| Crystal | Symmetry | System | Method | Energy relative to the unstrained cell [meV/atom] | Mean in-plane stress, positive in tension [GPa] |
|---|---|---|---|---|---|
| RbGa3 | I-4m2 | +2.4% biaxial strain in the (100) plane | DFT (PBE) | 4.576 | 1.158 |